O_i near the Al2O3/In0.5Ga0.5As(001) interface with As termination, 0.4 Å into the In0.5Ga0.5As from interface 1, the upper As-terminated (001) face of In0.5Ga0.5As against Al2O3, bonded to 3 Al at charge 0, bonded to 3 Al at charge -2; DFT-HSE06 (remark: one site in one model; one charge is only metastable; the defect moves or rebonds away from this site; its depth differs with its charge; this method missed its lab check); thermodynamic charge transition level ε(0/-1) referenced to the In0.5Ga0.5As valence band maximum: -0.84 eV; E_CBM(In0.5Ga0.5As) − ε(0/-1): 1.36 eV; 0/-1 trap level above the valence band edge of amorphous Al2O3: 3.18 eV; trap depth below the conduction band of amorphous Al2O3, 0/-1 transition: 2.25 eV